r²SCAN run on Ca₃Rh₂P₂ (#57) finished: lowest formation energy of an AB + BA antisite defect pair = 2.15 eV
r²SCAN run on Ca₂MgPt₃ (#166) finished: lowest formation energy of an AB + BA antisite defect pair = 1.02 eV
r²SCAN run on MoSi (#198) finished: lowest formation energy of an AB + BA antisite defect pair = 2.13 eV
r²SCAN run on Ir2Si (Pnma) finished: lowest formation energy of an AB + BA antisite defect pair = 2.53 eV
r²SCAN run on Ni25Si9 (P-3) finished: lowest formation energy of an AB + BA antisite defect pair = 1.48 eV
r²SCAN run on Sn3Te4 (R-3m) finished: lowest formation energy of an AB + BA antisite defect pair = 1.14 eV
r²SCAN run on InAsSe (#62) finished: lowest formation energy of an AB + BA antisite defect pair = 2.10 eV
r²SCAN run on rock-salt SnTe, elements: metals finished: lowest formation energy of an AB + BA antisite defect pair = 1.56 eV